DFT results

Within PBEsol, Cr$_4$Mo$_2$V (space group C2/m, No. 12) is found to have an average volume per atom of 12.6 Å^3/atom.
Within r2SCAN, AgAuTa (space group P4/nmm, No. 129) is found to have an average volume per atom of 17.4 Å^3/atom.
AgBa$_4$In (space group P4/mmm, No. 123) was studied in PBEsol, where its average volume per atom equals 42.6 Å^3/atom.
F$_6$MoSr (space group I4/m, No. 87) was studied in SevenNet-0 (machine-learned potential), where its average volume per atom equals 21.4 Å^3/atom.
Pd5AuIn2 (space group I4/mmm) was studied in r2SCAN, where its average volume per atom equals 16.4 Å^3/atom.
Within HSE06, CaV2B6 (space group Immm) is found to have an average volume per atom of 9.5 Å^3/atom.
MoTa$_3$W$_5$ (space group Imm2, No. 44) was studied in MACE-MPA-0 (machine-learned potential), where its average volume per atom equals 16.7 Å^3/atom.
Sb$_2$Te$_5$ (space group C2/m, No. 12) was studied in LDA, where its average volume per atom equals 32.3 Å^3/atom.
Within PET-MAD-S 1.6 (machine-learned potential), Sn3AsTe2 (space group C2/m) is found to have an average volume per atom of 29.4 Å^3/atom.
Ca$_2$Mg$_3$Y (space group P4/mmm, No. 123) was studied in r2SCAN+D3(BJ), where its average volume per atom equals 29.3 Å^3/atom.
Ag$_3$Mg$_2$RhSc$_2$ (space group I4/mmm, No. 139) was studied in PBEsol, where its average volume per atom equals 17.7 Å^3/atom.
Within vdW-DF2, Ag7AuSn (space group Imm2) is found to have an average volume per atom of 21.2 Å^3/atom.
Within PBEsol, In4N3As (space group P3m1) is found to have an average volume per atom of 18.1 Å^3/atom.
Within Stillinger-Weber (force field), Cd$_4$HgS$_4$Te (space group Imm2, No. 44) is found to have an average volume per atom of 26.5 Å^3/atom.
Within PET-OMat-S (machine-learned potential), Fe$_6$In$_2$PbSn$_3$ (space group Imm2, No. 44) (remark: not the ground state) is found to have an average volume per atom of 18.4 Å^3/atom.
Cu2HgSiS2Te2 (space group Fmm2) was studied in PBEsol, where its average volume per atom equals 23.0 Å^3/atom.